Calculated properties

r²SCAN+rVV10 gives Sn$_{2}$Sb$_{2}$O$_{5}$ (space group #14) a formation enthalpy of -1.51 eV per atom.

r²SCAN+rVV10 gives Ta$_{2}$Se$_{5}$ (space group #11) a formation enthalpy of -0.83 eV per atom.

r2SCAN predicts that Ga$_{5}$RuO$_{4}$ (space group #2) has a formation enthalpy of -1.45 eV per atom.

r2SCAN predicts that Ge$_{3}$SiO$_{8}$ (space group #154) has a formation enthalpy of -2.07 eV per atom.

r²SCAN+rVV10 gives beryllium molybdate (BeMoO$_{4}$) (space group #2) a formation enthalpy of -2.37 eV per atom.

r²SCAN+rVV10 gives GeSbAsSe5 (space group P212121) a formation enthalpy of -0.24 eV per atom.

r²SCAN+U gives Y3MnO6 (space group Cmc21) a formation enthalpy of -3.40 eV per atom.

r2SCAN gives magnesium metagermanate (MgGeO$_{3}$) (space group #12) a formation enthalpy of -2.26 eV per atom. Experimentally, MgGeO3 (phase not stated) has a formation enthalpy of -1208.3 kJ/mol (298 K).

r2SCAN predicts that Na$_{4}$MoSe$_{5}$ (space group #2) has a formation enthalpy of -0.94 eV per atom.

r²SCAN+rVV10 gives Fe$_{2}$PdSb$_{6}$ (space group #58) a formation enthalpy of -0.09 eV per atom.

r²SCAN+rVV10 gives Zn$_{2}$PdIrS$_{5}$ (space group #6) a formation enthalpy of -0.64 eV per atom.

r2SCAN predicts that Mn$_{2}$CrO$_{6}$ (space group #136) has a formation enthalpy of -2.05 eV per atom.

r2SCAN gives MnAlSi$_{2}$ (space group #11) a formation enthalpy of -0.18 eV per atom.

r2SCAN gives FeSn$_{2}$Ge (space group #136) a formation enthalpy of 0.26 eV per atom.

r²SCAN+U predicts that NiIn$_{2}$GeO$_{6}$ (space group #1) has a formation enthalpy of -1.76 eV per atom.

r2SCAN gives Zr$_{3}$Nb$_{2}$Sn$_{2}$Si (space group #194) a formation enthalpy of -0.60 eV per atom.

r2SCAN predicts that InTiWN$_{2}$ (space group #129) has a formation enthalpy of -0.71 eV per atom.

r²SCAN+U predicts that MgCo$_{2}$O$_{3}$ (space group #63) has a formation enthalpy of -1.84 eV per atom.

r2SCAN predicts that Ca$_{3}$Sn$_{3}$O$_{4}$ (space group #164) has a formation enthalpy of -2.11 eV per atom.

r2SCAN gives Ga$_{2}$RuO$_{6}$ (space group #150) a formation enthalpy of -1.48 eV per atom.

r²SCAN+D4 predicts that As2Se3 (space group C2/m) has a formation enthalpy of -0.10 eV per atom. Experiment gives As2Se3 (monoclinic, P21/c) a formation enthalpy of -102.5 kJ/mol (298.15 K).

r²SCAN+D4 gives diarsenic tritelluride (As$_{2}$Te$_{3}$) (space group #167) a formation enthalpy of 0.15 eV per atom. In experiments on As2Te3 (monoclinic, C2/m), the formation enthalpy is -37.7 kJ/mol (298.15 K).

r2SCAN predicts that FeCo$_{2}$Rh$_{2}$ (space group #83) has a formation enthalpy of -0.02 eV per atom.

r²SCAN+U gives HfV$_{2}$O$_{5}$ (space group #9) a formation enthalpy of -2.97 eV per atom.

r²SCAN+U gives Gd$_{2}$V$_{2}$O$_{7}$ (space group #2) a formation enthalpy of -3.12 eV per atom.

r2SCAN predicts that V2RuAg (space group P4/mmm) has a formation enthalpy of -0.10 eV per atom.

r²SCAN+U predicts that FeVO$_{3}$ (space group #161) has a formation enthalpy of -2.10 eV per atom.

r2SCAN gives CaMgMn$_{2}$Ge$_{2}$ (space group #99) a formation enthalpy of -0.44 eV per atom.

r²SCAN+rVV10 gives Cu$_{3}$AlP$_{2}$ (space group #25) a formation enthalpy of -0.27 eV per atom.

r²SCAN+rVV10 predicts that TlB3O5 (space group P212121) has a formation enthalpy of -2.36 eV per atom.

r²SCAN+rVV10 gives Mn$_{3}$Se$_{2}$S (space group #63) a formation enthalpy of -0.98 eV per atom.

r2SCAN predicts that PtAu$_{2}$O$_{5}$ (space group #14) has a formation enthalpy of -0.29 eV per atom.